Computed values

Sc$_{2}$Pd$_{2}$Ag (C2/c) / r2SCAN meta-GGA / theoretical E$_{gap}$: 0.0 eV
Na$_{3}$Tb$_{3}$ZrS$_{8}$ (R-3m) / r2SCAN meta-GGA (remark: 4f levels left out) / theoretical E$_{gap}$: 2.2 eV
YInSn$_{2}$Br$_{8}$ (P2/m) / HSE06 hybrid DFT / theoretical E$_{gap}$: 2.4 eV
RbReCl$_{4}$ (Cmcm) / HSE06 hybrid DFT / theoretical E$_{gap}$: 1.6 eV
SrCu$_{3}$P$_{2}$ (C2/m) / r2SCAN meta-GGA / theoretical E$_{gap}$: 0.0 eV
Ba$_{2}$LaGaTe$_{5}$ (P-1) / HSE06 hybrid DFT / theoretical E$_{gap}$: 1.6 eV
Lu$_{2}$MnSe$_{4}$ (Fd-3m) / HSE06 hybrid DFT / theoretical E$_{gap}$: 2.1 eV
Ca$_{9}$B$_{2}$C$_{4}$Cl$_{8}$ (Cmcm) / HSE06 hybrid DFT / theoretical E$_{gap}$: 2.1 eV
CeEr$_{3}$S$_{6}$ (P2$_{1}$/m) / HSE06 hybrid DFT (remark: 4f levels left out) / theoretical E$_{gap}$: 1.8 eV
Ra$_{2}$Al$_{2}$O$_{5}$ (Ima2) / HSE06 hybrid DFT / theoretical E$_{gap}$: 3.9 eV
NiPdPt$_{6}$ (P4/mmm) / HSE06 hybrid DFT / theoretical E$_{gap}$: 0.0 eV
Ag$_{2}$GaGeSe$_{4}$ (I-4) / r2SCAN+rVV10 / theoretical E$_{gap}$: 0.0 eV